First-principles data

Compound, Space group, Method, V/N [Å³/atom]
tetragonal CaSiP2, I-42d, PET-OMat-S (machine-learned potential), 21.8